formula; space group; case; functional; result
Mg2Zn5S5Te2; R3m; -; r2SCAN meta-GGA; calculated smallest direct gap 0.774 eV
RuAl2; Fddd; [010] axis strained by +1.5%, remaining dimensions unchanged; MACE-MPA-0 (machine-learned potential); lowest optical phonon at the zone centre (negative if imaginary) 123.0 cm⁻¹
Sc6Ga2N; Fm-3m; (001) biaxial strain, ε = +0.5%; SCAN; density of states within about 0.2 eV of the Fermi level 0.904 states/eV per atom
Rb2GaScO4; P2/m; -; r2SCAN meta-GGA; hole mass (harmonic mean over directions) 1.282 m_e